Computed values

Q: What does GLLB-SC give for hexagonal LiO in P63/mmc?
A: The average electron effective mass is 0.98 m₀.